Calculated properties

Crystal, Space group, Method, N(E_F) including spin-orbit coupling [per eV per atom], Spin-orbit-corrected cohesive energy E_coh [eV atom⁻¹]
Rh₃Pt₄, "Immm, orthorhombic", r2SCAN meta-GGA, 1.57, 5.22